Computed values

Formula	Case	Theory	Remark	Band position (harmonic approximation) [cm⁻¹]
Si (001) (2×1 phase, H-capped elsewhere)	band of the Si-Cl stretch of Cl bonded to Si (one mode per cell) at the reacting site after the step BCl3(g) → BCl2* + Cl* (at the two atoms of one dimer (bare Si and bare Si)), 2.4 nm² cell	rev-vdW-DF2	the product may have lower forms	501